DFT results

Task: estimate the GGA-PBEsol result for CoNiAu₂Cu₂In₂ (Pmmm, #47) (2 + 2 superlattice) (remark: not the ground state).
Answer: volume 15 Å³ per atom

Task: estimate the r²SCAN result for RbAgCdSe₂ (I4̄m2, #119).
Answer: volume 28 Å³ per atom

Q: What does GGA-PBEsol give for CoNiFeCu (Pmm2, #25) (1 + 1 superlattice)?
A: The volume is 11 Å³ per atom.

Task: estimate the GGA-PBEsol result for SrY₂Se₄ (P2/m, #10).
Answer: volume 29 Å³ per atom

Task: estimate the LDA result for Nb2Fe (I4/mmm).
Answer: volume 15 Å³ per atom

Q: What does PBEsol+SOC give for HfZrO₄ (Pm, #6) (1 + 1 superlattice)?
A: The volume is 11 Å³ per atom.

Task: estimate the GGA-PBEsol result for LaZnAlGaGe (P4mm, #99) (2 + 2 superlattice).
Answer: volume 20 Å³ per atom

Q: What does r²SCAN give for Mo3Rh (Pm-3n)?
A: The volume is 15 Å³ per atom.